Computed values

[LDA+U] TmFe2Si2 [I4/mmm]: density of states N(E) averaged over approximately EF ± 0.2 eV = 1.348 states/eV per atom, spin polarization ratio near the Fermi energy = -38.39 %, largest on-site spin moment = 1.913 Bohr magnetons
[DFT (r2SCAN)] As2 Hf1 Mg1 [R3m], point defect Se_As (site 1 of 2), site fraction 1/32: density of states N(E) averaged over approximately EF ± 0.4 eV = 0.211 states/eV per atom
[hybrid DFT (HSE06)] In2 Mg6 Zn1 [P-62m]: volume = 21.8 Å3/atom
[PET-OMat-S (machine-learned potential)] Ge6 S4 Se1 Sn1 Te2 [Imm2]: highest Γ-point phonon frequency of the simulation cell = 263.2 cm-1